Calculated properties

GaB3N2P2 (space group P3m1) was studied in LDA, where its hole mass (harmonic mean over directions) equals 0.635 m_e.